Calculated properties

compound	space group	case	functional	remark	result
GaCs$_{6}$BAs$_{4}$	C2, No. 5	-	DFT-HSE06	-	calculated band gap 1.88 eV
ordered Ba$_{0.5}$Ca$_{0.5}$AgAs	P$\bar{3}$m1, No. 164	+1.5% uniaxial strain along [11-20], other dimensions held	GW (G0W0 from HSE06)	-	calculated band gap 0.40 eV
AuPd$_{3}$Fe$_{2}$	P4/mmm, No. 123	spins alternating (100) planes	DFT-PBEsol	-	density of states within about 0.4 eV of the Fermi level 0.935 states/eV per atom; largest spin moment on one atom 2.994 μB; energy relative to the ferromagnetic start 83.92 meV per Fe atom
Hf3NbC2Si2	P3m1	+3% uniaxial strain along [1-100]	TM	-	density of states within about 0.2 eV of the Fermi level 0.432 states/eV per atom
CaRhO6Br	P312	+2.4% biaxial strain in the (0001) plane, other dimensions held	DFT-PBEsol	-	energy relative to the unstrained cell 13.70 meV/atom; mean in-plane stress, positive in tension 7.199 GPa
InZnTi	P6$_{3}$/mmc, No. 194	-	DFT-HSE06	without LO-TO splitting	highest zone-center phonon frequency 221 cm-1
HfK$_{2}$Br$_{5}$I	I4mm, No. 107	-	rev-vdW-DF2	-	onset of strong absorption (10 per μm) 2.906 eV; reflectance at 589 nm 15.12 %; refractive index at 589 nm 2.273; extinction coefficient at 589 nm 0.000; refractive index at 193 nm 2.369; extinction coefficient at 193 nm 0.815
MoW$_{4}$Ta$_{2}$	R$\bar{3}$m, No. 166	+2.4% uniaxial strain along [0001], other dimensions held	SCAN+rVV10	-	density of states within about 0.2 eV of the Fermi level 0.366 states/eV per atom